DFT results

compound, space group, case, method, mean electron effective mass [m_e]
Ba2Cl3F, "Pn-3m, #224", -, DFT (LDA), 0.46
LaOCl (lanthanum oxide chloride), "P4/nmm, #129", at 3 GPa, DFT-PBEsol, 0.64
CaMoO4 (calcium molybdenum oxide), "I41/amd, #141", -, DFT-PBE, 1.23
alpha-Zr2N2S, -, -1% biaxial strain in the (0001) plane, DFT (LDA), 0.41
AlB2N2P, "I-4m2, #119", +1.2% biaxial strain in the (001) plane, DFT (LDA), 0.34
BN (boron nitride), "Fmm2, #42", at 4 GPa, DFT-r2SCAN, 0.44
CaZn2P2, P-3m1, "-3% uniaxial strain along [0001], other dimensions held", RPBE+D3, 0.33
BeZnSe2, "R3m, #160", +0.5% biaxial strain in the (0001) plane, DFT-PBEsol, 0.15